Computed values

| formula | symmetry | system | method | remark | work function [eV] |
|---|---|---|---|---|---|
| BaPtZn₃ | No. 36 | (010) facet, 18.0 Å slab | r2SCAN+SOC | doubtful: the cells may differ in a second way, such as a distortion that only some of them made, so their differences needn't come from the stated change | 2.82 |
| Zr₆AlAs₂ | No. 189 | (101̄0) facet, 19.0 Å slab | PBEsol | - | 3.57 |
| TaPt5 | Cmmm | (100) surface, 9.8 Å film | PBEsol | - | 5.22 |
| Sc4InGaN2 | P-6m2 | (11-20) surface, 6.4 Å film | r²SCAN | - | 2.99 |
| Mo₂AlC | No. 160 | (112̄0) facet, 6.0 Å slab | HSE06 | - | 3.84 |
| ZnInF₆ | No. 148 | (112̄0) facet, 13.2 Å slab | HSE06 | - | 10.91 |
| FeCo₄Ni₄ | No. 139 | (001) facet, 5.2 Å slab | PBEsol+SOC | - | 4.87 |
| La₆GeTe₅ | No. 12 | (010) facet, 13.5 Å slab | r²SCAN | - | 2.78 |
| Nb₅Ru | No. 123 | (110) facet, 6.8 Å slab | r2SCAN+D3(BJ) | - | 4.49 |
| LaNbSi3 | P63/mmc | (11-20) surface, 12.4 Å film | SG4 | - | 4.24 |
| Pt₂Ag₃ | - | (110)-oriented slab, ≈9-Å-thick layer, film plane {210} in the underlying cubic frame, outermost Ag exchanged for Li | PBEsol | - | 4.29 |
| InSn₂ | No. 139 | (001) facet, 22.1 Å slab | r²SCAN | - | 4.13 |
| Ta₂CrSe₆ | No. 12 | two-dimensional crystal, 1 layer thick | r2SCAN+rVV10 | - | 5.00 |
| RbO₂F₂ | No. 12 | (100) facet, 13.3 Å slab | HSE06 | - | 6.75 |
| FeCo₄ | - | (0001)-oriented slab, approximately 8 Å thick, {111} in cubic notation | PBEsol | - | 4.40 |
| RhNiP | No. 129 | (100) facet, 6.9 Å slab | HSE06 | - | 4.87 |